orthorhombic TiBaTe2H2 [Pmm2], neutral missing H atom (v_H) (2-fold site), biaxial ε∥ = +0.75%, (100) plane in the ordered lattice's basis, cell size 24 atoms, μi at pure-element values by PET-OMat-S (machine-learned potential) => formation energy -0.32 eV
orthorhombic Sb2SeSI2 [Pmc2_1] by PBE+D3(BJ) => volume 29.8 Å³/atom
orthorhombic NiRuGeSi(010) slab [Pmn2_1], slab thickness = 16.5 Å by SevenNet-l3i5 (machine-learned potential) => surface energy 1.67 J/m2
hexagonal TaWSe4 (tantalum tungsten selenide) [P-6m2], P-on-Se substitution (P_Se) (next to 3 W), 1/16 substitution by PBE+D3(BJ) => lattice constant a 3.354 Å, lattice constant c 12.55 Å, mean distance from the doped site to its 3 nearest neighbours 2.420 Å, change in volume per atom -1.082 %
PtTe [R-3m], neutral Te interstitial, 28-atom cell by DFT (PBE) => density of states within about 0.4 eV of the Fermi level 0.448 states/eV per atom
Pt2CdSn [P-6m2] by DFT (PBE) => formation energy -0.39 eV/atom
cubic HfNiSi (hafnium nickel silicide) [F-43m], (110) face, slab thickness = 8.1 Å by DFT (PBEsol) => ionization energy 4.05 eV
tetragonal Nb3B2 (niobium boride) [P4/mbm], P-on-B substitution (P_B), 1/12 substitution by r2SCAN meta-GGA => density of states within about 0.4 eV of the Fermi level 0.278 states/eV per atom